DFT results

Hf4AlPb (space group I422) | LDA | softest optical mode frequency at q = 0 (negative if unstable): 35.67 cm^-1
Ba2Y2LiAg3 (space group I4mm), uniaxial strain ∥ [001]: -1.5% | WC+SOC | density of states within about 0.2 eV of the Fermi energy: 0.916 states/eV per atom
CaPdH4 (space group Immm) | PBEsol | Γ-point frequency of the computational cell's topmost phonon branch: 1934 cm^-1
MgGeSe3 (space group R-3) | LDA | formation energy from the elements: -0.47 eV per atom
ordered In0.5Ga0.5S0.5Te0.25Se0.25 (space group Pm) | PBEsol (remark: doubtful) | static dielectric constant: 18.9
TiGeSi (space group C2/c) | PET-OMat-S (machine-learned potential) | formation energy from the elements: -0.47 eV per atom
TiAlMoNi (space group Cmm2) | r²SCAN | average bond length from Al to its 14 closest atoms: 2.808 Å
BaSr2Pb3S6 (space group C2/m) | HSE06 | formation energy from the elements: -1.43 eV per atom
HgB2C8N8 (space group P-3m1), +3% biaxial strain parallel to (0001), zero out-of-plane strain | r2SCAN+D3(BJ) | theoretical direct band gap: 5.247 eV
full-Heusler MnCo2Al, +0.8% (001) biaxial strain | PBEsol | magnetic moment per atom: 1.00 μB per atom [lab value: unstrained MnCo2Al (Fm-3m): saturation moment per atom 1 μB]
InSb-IV (space group Cmcm), -1.2% uniaxial strain along [100] | PBEsol | lattice parameter a: 5.948 Å | lattice constant b: 6.246 Å | cell parameter along the c axis: 17.29 Å | density: 7.338 g/cm3 | mean nearest-neighbour (NN) spacing: 2.968 Å | shortest In–neighbor distance in the first coordination shell: 2.974 Å [lab value: unstrained InSb (zincblende, F-43m): density 5780 kg/m³, or 5.78 g/cm³ (298 K)]
InGa2Al3As6 (space group P3m1) | PBEsol | softest optical mode frequency at q = 0 (negative if unstable): 34.02 cm^-1 | average κL at 300 K: 18.69 W/(m K) | lattice thermal conductivity perpendicular to the c axis at 300 K: 22.39 W/(m K) | κl,avg (300 K, no isotope scattering): 18.83 W/(m K)